Simulation summary

DFT (r2SCAN) predicts that Mo₂Be₃B₂(112̄) (space group C2/m, no. 12) has a work function of 4.83 eV.

r2SCAN+D4 predicts that GeSe (space group Cmcm, no. 63) has a shear modulus of 17 GPa and a Young's modulus of 43 GPa.

DFT (r2SCAN) gives ZrCrSi (space group Pnma, no. 62) (NM calculation) a density of 6.14 g/cm³, a cohesive energy of 5.15 eV/atom and a states at Fermi level of 0.506 per eV per atom.

an independent-particle absorption spectrum (r2SCAN, shifted to HSE06's gap) gives Ag₂GeS₃ (space group Cmc2₁, no. 36) (gap: HSE06, wavelength: 589, thickness: 500) a theoretical height of the onset of absorption above the band gap of 0.19 eV, a refractive index at 589 nm of 2.95 and a birefringence at 589 nm of 0.156.

hybrid DFT (HSE06) gives GeAs₂Te₄ (space group R3m, no. 160) a theoretical least direct gap of 0.05 eV.

the study of a defect (r2SCAN, against HSE06's band edges) predicts that a Zn dopant on a Bi site (Zn(Bi)) in alpha-BiTaO₄ has a defect's formation energy in mid-gap, under the growth that favours it of 1.05 eV.

r2SCAN+rVV10 gives In₅P₃Te₃(010) (space group Pmm2, no. 25) a surface energy of 0.50 J/m2.

r2SCAN, for its lowest face predicts that Ta₂V₃C₄ (space group C2/m, no. 12) has a surface energy of 1.75 J/m² and a work function of 3.96 eV.